First-principles data

r2SCAN+rVV10 gives Br6GeRbSb (space group P312) a Ge–Br nearest-neighbor distance of 2.81 Å, a Sb–Br nearest-neighbor distance of 2.82 Å and a Rb–Br nearest-neighbor distance of 3.36 Å. r2SCAN+rVV10 predicts that barium nickel iodide (Ba4NiI3) (space group P2/c) has a Ba–Ni nearest-neighbor distance of 3.00 Å and a Ba–I nearest-neighbor distance of 3.48 Å. r2SCAN+rVV10 gives KTl2Cu2Br7 (space group I4/mmm) a Cu–Br nearest-neighbor distance of 2.51 Å, a Tl–Br nearest-neighbor distance of 3.23 Å and a K–Br nearest-neighbor distance of 3.52 Å. DFT-r2SCAN predicts that V2W3Cr4 intermetallic (space group P-3m1) has a V–Cr nearest-neighbor distance of 2.54 Å and a W–Cr nearest-neighbor distance of 2.56 Å. DFT-r2SCAN predicts that Ti2RuZn intermetallic (space group P4/mmm) has a Ti–Ru nearest-neighbor distance of 2.65 Å and a Ti–Zn nearest-neighbor distance of 2.71 Å. r2SCAN+rVV10 gives LiBaSb (space group P63/mmc) a Li–Sb nearest-neighbor distance of 2.83 Å and a Li–Ba nearest-neighbor distance of 3.63 Å. r2SCAN+U predicts that F2Na2O5U2 (space group I4/mmm) has a U–O nearest-neighbor distance of 2.09 Å and a Na–F nearest-neighbor distance of 2.18 Å. DFT-r2SCAN predicts that lanthanum palladium germanide (La11Pd4Ge6) (space group C2/m) has a Pd–Ge nearest-neighbor distance of 2.63 Å, a La–Pd nearest-neighbor distance of 2.93 Å and a La–Ge nearest-neighbor distance of 3.12 Å. r2SCAN+rVV10 predicts that sodium silver antimonide (Na3Ag3Sb2) (space group R-3m) has an Ag–Sb nearest-neighbor distance of 2.73 Å and a Na–Sb nearest-neighbor distance of 3.21 Å. DFT-r2SCAN predicts that Ca2RhIrSn4 intermetallic (space group Amm2) has a Rh–Sn nearest-neighbor distance of 2.72 Å, an Ir–Sn nearest-neighbor distance of 2.74 Å, a Ca–Rh nearest-neighbor distance of 3.01 Å and a Ca–Ir nearest-neighbor distance of 3.03 Å. DFT-r2SCAN gives YPt3Al9 intermetallic (space group R32) a Pt–Al nearest-neighbor distance of 2.41 Å and an Y–Al nearest-neighbor distance of 3.09 Å. DFT-r2SCAN gives rubidium silver lead fluoride (Rb2AgPbF6) (space group Fm-3m) an Ag–F nearest-neighbor distance of 2.27 Å, a Pb–F nearest-neighbor distance of 2.29 Å and a Rb–F nearest-neighbor distance of 3.22 Å. DFT-r2SCAN gives Ni2Pd5 intermetallic (space group I4/mmm) a distance between nearest nickel atoms of 2.39 Å, a Ni–Pd nearest-neighbor distance of 2.60 Å and a distance between nearest palladium atoms of 2.73 Å. DFT-r2SCAN gives Mg2MnRh9 intermetallic (space group P4/mmm) a Mn–Rh nearest-neighbor distance of 2.68 Å, a distance between nearest rhodium atoms of 2.68 Å and a Mg–Rh nearest-neighbor distance of 2.70 Å. DFT-r2SCAN predicts that Ba2Sr7Ca2 (space group C2/m) has a Sr–Ca nearest-neighbor distance of 3.91 Å, a Ba–Ca nearest-neighbor distance of 4.10 Å and a distance between nearest strontium atoms of 4.14 Å. r2SCAN+rVV10 gives sodium lead uranium selenide (Na3Pb2USe6) (space group C2/m) a U–Se nearest-neighbor distance of 2.76 Å, a Na–Se nearest-neighbor distance of 2.95 Å and a Pb–Se nearest-neighbor distance of 3.03 Å.